Q: What does r2SCAN give for an O atom (bonded to 2 In and 2 Ga; 2.64 Å from the defect) at interstitial H (charge +1; as a hydroxyl; nearest metals Ga at 2.3 Å, Ga at 2.5 Å, Ga at 2.5 Å, Ga at 2.7 Å and Ga at 3.2 Å) in amorphous In-Ga oxide (In:Ga = 1:5) (remark: not checked against measurements; a learned potential made the glass; without the cell's charged background, about 0.2 eV higher per unit of positive charge; with the core hole its sign may differ)?
A: The initial-state O 1s binding-energy shift (relative to its element's mean in the defect-free film) is 0.13 eV and the initial-state O 1s binding-energy shift (relative to the same atom without the defect) is -0.07 eV.

Task: estimate the r2SCAN result for an O atom (bonded to 1 In and 2 Ga; 3.06 Å from the defect) at interstitial H (charge -1; as H on metal; nearest metals Ga at 1.8 Å, In at 2.1 Å, In at 2.4 Å, In at 3.3 Å and Ga at 3.5 Å) in indium gallium oxide (amorphous, 1 In per 2 Ga) (remark: not checked against measurements; a learned potential made the glass; usually not the lowest form at this charge; includes a lasting rearrangement of the glass; without the cell's charged background, about 0.2 eV higher per unit of positive charge; with the core hole its sign may differ).
Answer: initial-state O 1s binding-energy shift (relative to its element's mean in the defect-free film) -0.17 eV and initial-state O 1s binding-energy shift (relative to the same atom without the defect) -0.11 eV

Task: estimate the r2SCAN result for an O atom (neighbours Ga at 1.81 Å (which has 4 O), In at 2.14 Å (6 O), In at 2.21 Å (5 O); 3.12 Å from the defect) at an O vacancy (charge 0; the missing O was bonded to 1 In, 1 Ga and 2 Zn; nearest metals Ga at 1.7 Å, Zn at 2.0 Å, In at 2.4 Å, Zn at 2.5 Å and Ga at 3.2 Å) in amorphous In-Ga-Zn-O (In:Ga:Zn = 3:2:1) (remark: not checked against measurements; a learned potential made the glass; with the core hole its sign may differ).
Answer: initial-state O 1s binding-energy shift (relative to its element's mean in the defect-free film) -0.15 eV and initial-state O 1s binding-energy shift (relative to the same atom without the defect) -0.89 eV

Q: What does r2SCAN give for an O atom (bonded to 1 In and 3 Zn; 3.97 Å from the defect) at an O vacancy holding one H (charge -1; as H on metal; the missing O was bonded to 2 In and 1 Zn; nearest metals In at 1.7 Å, Zn at 1.8 Å, In at 2.6 Å, Zn at 2.8 Å and In at 3.0 Å) in indium zinc oxide (amorphous, 1 In per 5 Zn) (remark: not checked against measurements; a learned potential made the glass; it may ionize in a larger cell; metals trap two of the electrons, and in HSE06 such forms are almost never as stable as charge +1; without the cell's charged background, about 0.2 eV higher per unit of positive charge; with the core hole its sign may differ)?
A: The initial-state O 1s binding-energy shift (relative to its element's mean in the defect-free film) is -0.21 eV and the initial-state O 1s binding-energy shift (relative to the same atom without the defect) is -0.19 eV.

Q: What does r2SCAN give for an O atom (bonded to 2 Ga and 1 Zn; 3.10 Å from the defect) at an O vacancy (charge +2; the missing O was bonded to 2 Ga and 2 Zn; nearest metals Ga at 2.2 Å, Ga at 2.4 Å, Zn at 2.5 Å, Zn at 2.8 Å and Ga at 3.4 Å) in amorphous Ga-Zn oxide (Ga:Zn = 5:1) (remark: not checked against measurements; a learned potential made the glass; without the cell's charged background, about 0.2 eV higher per unit of positive charge; with the core hole its sign may differ)?
A: The initial-state O 1s binding-energy shift (relative to its element's mean in the defect-free film) is 0.22 eV and the initial-state O 1s binding-energy shift (relative to the same atom without the defect) is 0.32 eV.

Q: What does r2SCAN give for an O atom (bonded to 3 Ga; 2.84 Å from the defect) at an O vacancy holding one H (charge -1; as H on metal; the missing O was bonded to 1 Ga and 3 Zn; nearest metals Ga at 1.8 Å, Zn at 2.6 Å, Zn at 2.6 Å, Zn at 2.7 Å and Ga at 2.8 Å) in gallium zinc oxide (amorphous, 1 Ga per 1 Zn) (remark: not checked against measurements; a learned potential made the glass; metals trap two of the electrons; includes a lasting rearrangement of the glass; without the cell's charged background, about 0.2 eV higher per unit of positive charge; with the core hole its sign may differ)?
A: The initial-state O 1s binding-energy shift (relative to its element's mean in the defect-free film) is 0.83 eV and the initial-state O 1s binding-energy shift (relative to the same atom without the defect) is 0.03 eV.

Task: estimate the r2SCAN result for an O atom (of a hydroxyl; neighbours In at 2.15 Å (which has 3 O), In at 2.20 Å (6 O); H at 1.028 Å; 1.03 Å from the defect) at interstitial H (charge -1; as a hydroxyl; nearest metals In at 2.6 Å, In at 2.6 Å, In at 2.9 Å, In at 3.2 Å and In at 3.5 Å) in indium gallium oxide (amorphous, 3 In per 1 Ga) (remark: not checked against measurements; a learned potential made the glass; metals trap two of the electrons, and in HSE06 such forms are almost never as stable as charge +1; without the cell's charged background, about 0.2 eV higher per unit of positive charge; with the core hole its sign may differ).
Answer: initial-state O 1s binding-energy shift (relative to its element's mean in the defect-free film) 0.33 eV and initial-state O 1s binding-energy shift (relative to the same atom without the defect) 0.05 eV

Q: What does r2SCAN give for an O atom (bonded to 3 Ga and 1 Zn; 3.05 Å from the defect) at an O vacancy (charge 0; the missing O was bonded to 2 Ga and 1 Zn; nearest metals Ga at 1.4 Å, Ga at 1.5 Å, Zn at 2.1 Å, Zn at 3.1 Å and Ga at 3.1 Å) in amorphous Ga-Zn oxide (Ga:Zn = 2:1) (remark: not checked against measurements; a learned potential made the glass; with the core hole its sign may differ)?
A: The initial-state O 1s binding-energy shift (relative to its element's mean in the defect-free film) is 0.33 eV and the initial-state O 1s binding-energy shift (relative to the same atom without the defect) is 0.08 eV.